Computed values

A knocked-on antimony atom in AlSb [F-43m, #216] (24.8 eV transferred to an atom coordinated to 4 Al, single event, 144 atoms per cell, 0 K, initial momentum along [-0.08 -1 -0.75], 33° off the direction to a bonded atom, Sb lying 4.3 Å downrange at a lateral offset of 0.7 Å) was studied in PBEsol on r²SCAN geometries (remark: not checked against measurements), where its stored energy of the relaxed damage equals 3.15 eV.
A recoiling In atom in InP [F-43m] (bonded to 4 P, 144-atom cell at 0 K, kicked along [-1 -0.72 0.65], 11° from pointing at a bonded neighbour, on a line that passes 0.5 Å from the P atom 2.5 Å ahead, one trajectory after a recoil of 17.2 eV) was studied in RPBE on r²SCAN geometries (remark: not checked against measurements), where its stored energy of the relaxed damage equals 5.58 eV.
Within PBEsol on r²SCAN geometries, a knocked-on hafnium atom in HfO2 (m-phase (baddeleyite), a < b < c, β = 99°, 7 oxygen neighbours, supercell of 192 atoms at 0 K, launched ~3° off one bond's line, heading into that neighbour, 3° from pointing at a bonded neighbour, angle to c 112°, closest approach of the path line 0.2 Å to the O atom 2.0 Å ahead, single 51.4 eV recoil event) (remark: not checked against measurements) is found to have a stored energy of the relaxed damage of 12.68 eV.
Within DFT (r2SCAN), a knocked-on oxygen atom in InGaZnO4 (layered Ga/Zn-ordered structure (b < a < c), PKA bonded to 2 Ga and 2 Zn, 182-atom supercell at 0 K, recoil along [0.39 -1 -0.17], 62° from aiming at a bonded neighbour, passing 0.5 Å from the O atom 4.2 Å ahead, one trajectory after a 14.3 eV recoil) (remark: not checked against measurements) is found to have a stored energy of the relaxed damage of 6.19 eV.